{"compound": "Hf2TiS4Se2", "space_group": "Cm", "system": "-0.5% biaxial strain in the (001) plane", "method": "MACE-MPA-0+D3(BJ) (machine-learned potential)", "energy difference ΔE with respect to the unstrained lattice [meV/atom]": 0.545, "average in-plane stress (tensile positive) [GPa]": -0.826}
{"compound": "Ge1 Mn1 O4", "space_group": "C2/m", "method": "MS0", "remark": "doubtful: it includes the strain energy of another functional's geometry", "ΔH_f [eV per atom]": -1.84}
{"compound": "Ag1 Br1 O1 Pb1", "space_group": "P4/nmm", "system": "at 1 gigapascals", "method": "HSE06", "calculated band gap [eV]": 1.22}
{"compound": "F6 Li1 Na1 Ti1", "space_group": "P312", "method": "DD-PBE0", "calculated direct band gap [eV]": 9.765}